Calculated properties

[r²SCAN+rVV10] K2Pb2TeS2 (C2/m, monoclinic): hole mass along the b-axis = 0.31 m₀, hole mass mh at 25 degrees from [101] = 4.1 m₀, hole mass mh at 6 degrees from [10−1] = 23 m₀
[r²SCAN+rVV10] KCeGeS4 (P21, monoclinic): opposite-spin valence band edge below the VBM = 1.42 eV, opposite-spin CBM relative to the overall CBM = 0.42 eV
[r2SCAN] Ca2AlVO6 (C2/m, monoclinic): average Bader volume of Ca = 11.0 Å3, average Bader volume of Al = 3.1 Å3, average Bader volume of V = 6.0 Å3, average Bader volume of O = 11.9 Å3
[r2SCAN] YScAl2 (Fm-3m, cubic): formation energy = -0.43 eV/atom